{"compound": "samarium orthophosphate (SmPO₄)", "space_group": "P6₄22", "method": "r2SCAN", "electron effective mass in the ab plane [m₀]": 0.83, "me* along c [m₀]": 0.72}
{"compound": "Tl2PbPuS4", "space_group": "P2/m", "method": "r2SCAN+rVV10", "electron effective mass in a direction tilted 8 degrees from the a axis [m₀]": 8.1, "b-axis electron effective mass [m₀]": 22, "effective mass of electrons at an angle of 8° to the normal of the ab plane [m₀]": 41}
{"compound": "VCsSeS₂", "space_group": "P1̄", "method": "r2SCAN+rVV10", "electron effective mass in a direction tilted 2 degrees from the a axis [m₀]": 1.9, "electron effective mass along a direction 11° from [011̄] [m₀]": 21, "effective mass of electrons at an angle of 19° to the normal of the ab plane [m₀]": 42}
{"compound": "Ba₃Sb₂O₆", "space_group": "C2/m", "method": "r2SCAN", "electron effective mass along a direction 25° from [101] [m₀]": 0.28, "b-axis electron effective mass [m₀]": 0.41, "electron effective mass along a direction 3° from [101̄] [m₀]": 0.74}
{"compound": "C₂₀H₂₈Na₂O₂₆Zn", "space_group": "C2/m", "method": "r2SCAN+rVV10", "a-axis electron effective mass [m₀]": 2.2, "b-axis electron effective mass [m₀]": 37}
{"compound": "Sr₂SiO₃Cl₂", "space_group": "I4/m", "method": "r2SCAN", "electron effective mass in the ab plane [m₀]": 0.50, "me* along c [m₀]": 0.45}
{"compound": "C₁₁H₈Br₂", "space_group": "P2₁", "method": "r2SCAN+rVV10", "electron effective mass along a direction 20° from [101] [m₀]": 2.7, "electron effective mass along a direction 14° from [101̄] [m₀]": 3.1, "b-axis electron effective mass [m₀]": 6.5}
{"compound": "Ca3Zr3WN8", "space_group": "R-3m", "method": "r2SCAN", "electron effective mass in the ab plane [m₀]": 0.35, "me* along c [m₀]": 0.49}
{"compound": "AlTlK₂O₄", "space_group": "I4̄", "method": "r2SCAN", "electron effective mass in the ab plane [m₀]": 0.56, "me* along c [m₀]": 0.52}
{"compound": "Rb2PuBr4Cl2", "space_group": "C2/m", "method": "r2SCAN+rVV10", "me* along c [m₀]": 13}
{"compound": "V₂Mn₂BaO₈", "space_group": "I4₁/acd", "method": "r2SCAN+U", "electron effective mass in the ab plane [m₀]": 26, "me* along c [m₀]": 15}
{"compound": "cesium lead trifluoride (CsPbF₃)", "space_group": "R3c", "method": "r2SCAN", "electron effective mass in the ab plane [m₀]": 1.1, "me* along c [m₀]": 0.76}
{"compound": "TcBaO₄Br", "space_group": "C2/m", "method": "r2SCAN+rVV10", "me* at 4° from c [m₀]": 4.2, "effective electron mass at 4° to the a* axis [m₀]": 22, "b-axis electron effective mass [m₀]": 33}
{"compound": "InZnKCl₄", "space_group": "P2₁/m", "method": "r2SCAN+rVV10", "effective electron mass m*e (∥ [101̄]) [m₀]": 0.49, "electron effective mass along a direction 18° from [101] [m₀]": 0.88, "b-axis electron effective mass [m₀]": 1.1}
{"compound": "VZnFrP₆O₁₈", "space_group": "P1", "method": "r2SCAN+U", "a-axis electron effective mass [m₀]": 8.4}
{"compound": "AlAgBr₂Cl₂", "space_group": "P1", "method": "r2SCAN+rVV10", "electron effective mass along a direction 19° from [111] [m₀]": 0.40, "electron effective mass in a direction tilted 18 degrees from the a axis [m₀]": 0.41, "electron effective mass along a direction 11° from [11̄1] [m₀]": 0.42}
{"compound": "CrZnKCl₆", "space_group": "P3̄1c", "method": "r2SCAN+U+rVV10", "electron effective mass in the ab plane [m₀]": 16}
{"compound": "copper metasilicate (CuSiO₃)", "space_group": "Pmma", "method": "r2SCAN+rVV10", "a-axis electron effective mass [m₀]": 5.2, "b-axis electron effective mass [m₀]": 15}
{"compound": "Mo₂WBr₁₂", "space_group": "P3̄1m", "method": "r2SCAN+U+rVV10", "electron effective mass in the ab plane [m₀]": 0.98}
{"compound": "RuInO₄", "space_group": "P2₁/c", "method": "r2SCAN", "effective electron mass at 11° to the a* axis [m₀]": 0.93, "b-axis electron effective mass [m₀]": 4.5, "me* at 11° from c [m₀]": 8.6}
{"compound": "MoTmO₄", "space_group": "C2/c", "method": "r2SCAN+U", "me* at 20° from c [m₀]": 0.79, "b-axis electron effective mass [m₀]": 1.4, "effective electron mass at 20° to the a* axis [m₀]": 2.3}
{"compound": "InSbO4", "space_group": "P21/c", "method": "r2SCAN", "b-axis electron effective mass [m₀]": 0.22, "effective electron mass m*e (⊥ to that direction) [m₀]": 0.23}
{"compound": "Ra₂PBr", "space_group": "R3̄m", "method": "r2SCAN+rVV10", "electron effective mass in the ab plane [m₀]": 0.49, "me* along c [m₀]": 0.48}
{"compound": "Ga₅CuS₈", "space_group": "P4̄2m", "method": "r2SCAN", "electron effective mass in the ab plane [m₀]": 0.24, "me* along c [m₀]": 0.28}